U5C2OS2 [R3m] | r2SCAN meta-GGA | first-step iron uptake by weight of starting material 1.1 %